Calculated properties

Q: What does r2SCAN+rVV10 give for GeSb7Te4 (space group P-3m1)?
A: The compression modulus is 54 GPa.

Q: What does r2SCAN+rVV10 give for Sn3Rh2S3 (space group R-3, No. 148)?
A: The compression modulus is 108 GPa.

Task: estimate the r²SCAN result for Hf2Sc4N5 (space group C2/m, No. 12).
Answer: compression modulus 195 GPa

Q: What does r²SCAN give for shandite-type In2Ni3S2?
A: The compression modulus is 87 GPa.

Q: What does r²SCAN give for Co2Fe2BAs2 (space group I4/m, No. 87)?
A: The compression modulus is 115 GPa.

Q: What does r2SCAN+rVV10 give for Na2BiInS4 (space group P2/c)?
A: The compression modulus is 51 GPa.

Task: estimate the r2SCAN+U result for Ni8CrGe7Te8O48 (space group P1).
Answer: compression modulus 162 GPa

Task: estimate the r2SCAN+rVV10 result for Mg12As3N5 (space group Ia-3d).
Answer: compression modulus 78 GPa

Q: What does r²SCAN give for AlVMn2 (space group Fm-3m, No. 225)?
A: The compression modulus is 106 GPa.

Q: What does r²SCAN give for IrSr2LiO6 (space group P1, No. 1)?
A: The compression modulus is 78 GPa.

Task: estimate the r²SCAN result for Sr3Pt2 (space group R-3).
Answer: compression modulus 38 GPa

Q: What does r²SCAN give for Mn6Sr5NaO18 (space group P63, No. 173)?
A: The compression modulus is 135 GPa.

Task: estimate the r²SCAN result for Li5Nb8O16 (space group P-3m1).
Answer: compression modulus 108 GPa

Q: What does r²SCAN give for BaGdO2 (space group R-3m)?
A: The compression modulus is 104 GPa.

Task: estimate the r²SCAN result for Zn24Cd7GeSiTe31 (space group R3m, No. 160).
Answer: compression modulus 47 GPa

Task: estimate the r²SCAN result for InNi4Mg (space group F-43m, No. 216).
Answer: compression modulus 150 GPa